Simulation summary

Q: What does PBEsol give for the band of the Si-H stretch of SiH bonded to three Si (3 modes per cell) at the reacting site before the step SiHCl3(g) → SiCl3* + H* (at two bonded surface atoms (bare Si and bare Si)) on Si(110) slab with H atoms on the remaining surface sites (in-plane cell area of 1.3 nm²)?
A: The d_avg of the bonds involved in the stretching mode is 1.510 angstrom.

Task: estimate the r2SCAN+rVV10 result for the band of the Si-O stretch of OH bonded to Si (mixed with the motion of the slab's own bonds; the higher in wavenumber of 2 such; one mode per cell) at the reacting site before the step O-H* + SiMe3Cl → O-SiMe2Cl* + CH4 on amorphous SiO2 with 4.1 OH per nm² (1.5 nm² cell) (remark: one small patch, and a learned potential made the glass).
Answer: d_avg of the bonds involved in the stretching mode 1.620 angstrom, Cartesian interatomic force constant along the bond 28.6 eV/Å² and relative contribution of the named vibration to the band 66 %

Q: What does PBEsol give for the band of the N-H stretch of weakly hydrogen-bonded NH bonded to two Si (one mode per cell) at the reacting site after the step N-H* + SiH2I2 → N-SiH2I* + HI on β-Si3N4(0001) with 6.0 NH2/nm² and 6.0 NH/nm² (in-plane cell area of 1.5 nm²) (remark: the product may have lower forms)?
A: The d_avg of the bonds involved in the stretching mode is 1.031 angstrom.

Q: What does rev-vdW-DF2 give for the band of the O-H stretch of weakly hydrogen-bonded OH bonded to two Al (the lower in wavenumber of 2 such; one mode per cell) at the reacting site after the step O-H* + SiMe2(NMe2)2 → O-SiMe2(NMe2)* + HNMe2 on hydroxylated α-Al2O3(0001), with 15.3 bridging OH per nm² (1.4 nm² cell) (remark: the product may have lower forms)?
A: The d_avg of the bonds involved in the stretching mode is 0.968 angstrom.

Task: estimate the rev-vdW-DF2 result for the band of the Ga-H stretch of GaH bonded to three N (one mode per cell) at the reacting site after the step H2(g) → H* + H* (at an adatom and the nearest rest atom (bare Ga and bare Ga)) on clean GaN(0001)-2×2 with Ga adatoms (1.0 nm² cell) (remark: the product may have lower forms).
Answer: d_avg of the bonds involved in the stretching mode 1.563 angstrom

Q: What does r2SCAN+rVV10 give for the band of the O-H stretch of hydrogen-bonded OH bonded to two Hf (3 modes per cell) at the reacting site before the step O-H* + HfI4 → O-HfI3* + HI on hydroxylated monoclinic HfO2(-111), with 2.3 terminal OH and 2.3 bridging OH per nm² (1.3 nm² cell)?
A: The d_avg of the bonds involved in the stretching mode is 0.997 angstrom, the Cartesian interatomic force constant along the bond is 34.0 eV/Å² and the hydrogen-to-oxygen distance in the hydrogen bond is 1.73 angstrom.

Q: What does r2SCAN+rVV10 give for the band of the Ge-H stretch of GeH bonded to Ge and two Si (one mode per cell) at the reacting site before the step Si-H* + MoO2Cl2 → Si-MoO2Cl* + HCl on Si0.5Ge0.5(100)-(2×1), with one H on each dimer atom (1.2 nm² cell) (remark: one random arrangement of the alloy)?
A: The d_avg of the bonds involved in the stretching mode is 1.540 angstrom and the Cartesian interatomic force constant along the bond is 15.0 eV/Å².

Task: estimate the rev-vdW-DF2 result for the band of the N-H stretch of weakly hydrogen-bonded NH bonded to three Al (2 modes per cell) at the reacting site before the step N-H* + HfCl4 → N-HfCl3* + HCl on saturated AlN(10-10) with one Al–NH2 bond per topmost Al and one N–H bond per topmost N (in-plane cell area of 0.9 nm²).
Answer: d_avg of the bonds involved in the stretching mode 1.040 angstrom